compound, space group, case, method, remark, result
Ta2Si, I4/mcm, 0.2 at.% Si-rich, PBEsol + dilute-defect thermodynamics, the same calculation in r2SCAN missed its lab check on diffusion in compounds; a lower path may exist, "effective activation energy at 300 °C of diffusion by the Si vacancy, formation plus migration (in the basal plane) 10.93 eV; effective activation energy at 300 °C of diffusion by the Si antisite-vacancy pair, formation plus migration (in the basal plane) 4.98 eV; effective activation energy at 300 °C of diffusion by the Ta antisite-vacancy pair, formation plus migration (in the basal plane) 15.36 eV; effective activation energy at 300 °C of diffusion by the Si interstitial, formation plus migration (in the basal plane) 5.62 eV"
TiSi2, Cmcm, 0.2 at.% Ti-rich, r2SCAN + dilute-defect thermodynamics, this method missed its lab check on diffusion in compounds, "effective activation energy at 300 °C of diffusion by the Si vacancy, formation plus migration (along a) 1.02 eV; effective activation energy at 300 °C of diffusion by the Si interstitial, formation plus migration (along a) 5.91 eV"
VSi2, P6222, 0.2 at.% V-rich, PBEsol + dilute-defect thermodynamics, the same calculation in r2SCAN missed its lab check on diffusion in compounds, "effective activation energy at 300 °C of diffusion by the Si vacancy, formation plus migration (in the basal plane) 2.10 eV; effective activation energy at 300 °C of diffusion by the Si interstitial, formation plus migration (in the basal plane) 6.13 eV"